First-principles data

Crystal & Space group & Theory & Formation energy from the elements [eV atom⁻¹] \\
\hline
CoRhSe$_{3}$Tl & P2$_{1}$/m, no. 11 & r²SCAN & -0.41 \\
Br$_{8}$Hg$_{2}$KV & P$\bar{1}$, no. 2 & r²SCAN+rVV10 & -0.96 \\